compound  case  functional  remark  Ec − ε(2+/0) [eV]  ε(2+/0) − Ev [eV]
self-trapped hole center in the peroxide configuration (q = +2) in a low-density (5.53 g/cm³) a-InGaZnO₄ model  on atoms at most a few Å from an O site at the VB maximum, starting bond distances to Ga/Zn/Zn = 1.84/1.87/1.91 Å  HSE06  a learned potential made the glass; not checked against measurements, and a related check on crystals missed; one site in one model  1.72  0.90